{"compound": "H at the symmetric tilt GB in hcp Ru with boundary plane (101̄1) and tilt axis [12̄10]", "system": "solute concentration per unit boundary area: 1.52 nm⁻²", "method": "DFT (r2SCAN)", "remark": "this method missed its lab check", "lowest segregation energy E_seg,min with respect to the most stable solute site in bulk Ru (negative if bound) [eV]": -0.06}